* BaSrAg2Zn2 (space group P-3m1): PBEsol (remark: doubtful) N(E) within ~0.2 eV of EF 0.629 states/eV per atom